* B2 MnPd (Pm-3m), +2% uniaxial strain along [001], other dimensions held: LDA (VWN) magnetization M 0.00 Bohr magnetons per atom
* HfSiTe, ultrathin sheet, ε_biax = +0.5% in plane: PBEsol strain energy 0.647 meV per atom, avg. in-plane σ2D (tension > 0) 1.039 N/m
* Sn3C2Ge (I-4m2, tetragonal), under uniaxial strain of +2% in the [110] direction: PBE+D3(BJ) (remark: doubtful) density of states N(E) averaged over approximately EF ± 0.2 eV 0.085 states/eV per atom
* Co2OSeI2 (P4mm, tetragonal): PBE magnetization M 0.30 Bohr magnetons per atom
* hafnium zirconium titanium silicide (HfZr2TiSi4) (Pm, monoclinic), +0.8% (100) biaxial strain: PBEsol cell parameter a 5.174 Å, b lattice parameter 3.765 Å, cell length c 6.865 Å, density 6.472 g cm⁻³, mean NN distance 2.563 Å, shortest center-to-vertex distance in the Zr coordination polyhedron 2.685 Å
* Y2Al3BN6 (P3m1), on the lattice of Sc2Al3BN6: HSE06 computed minimum direct band gap 2.797 eV
* Ta4PtAl11 (C222): LDA atomic volume 15.3 Å^3/atom
* Li8S3O (Pm-3m, cubic): PBE cell parameter a 5.459 Å, density 1.712 g cm⁻³, mean NN distance 2.265 Å, shortest center-to-vertex distance in the S coordination polyhedron 2.418 Å, d_max from S to its first coordination shell 2.418 Å